According to AM05, the (11-20) Si2GeSn surface (#156) (slab thickness 8.2 Å, H-passivated) has an EA of 3.19 eV. At the PBEsol level, the (1 0 0) SiGeO4 surface (#4) (4.4-Å-thick slab) shows a surface energy of 0.45 J m-2. According to PBE+D3(BJ), the (11-20) CsBiF6 surface (#148) (4.1-Å-thick slab) (remark: doubtful: it includes the strain energy of another functional's geometry) has a surface energy of 0.16 J m-2. At the r2SCAN level, P substituting for S in Tl3SbS3 (R3m) (1 in 12) shows a net spin magnetization integrated over the cell of 1 μB and a maximum atom-resolved spin moment of 0.334 μB.